| Crystal | Space group | Theory | net magnetic moment μ [μB/atom] |
|---|---|---|---|
| FeInO3 | No. 62 | r2SCAN+U | 0.00 |